DFT results

Calculations on gaseous VO (name: vanadium monoxide) with ωB97M-V//ωB97X-D3(BJ) yield a V 4s character of the vertically ionized orbital of 78 %, a V 3d character of the vertically ionized orbital of 11 %, a share of the vertical-ionization hole orbital not accounted for by the isolated atoms' occupied shells of 6 % and an rms radius of the orbital vacated by ionization without geometry relaxation of 1.8 Å.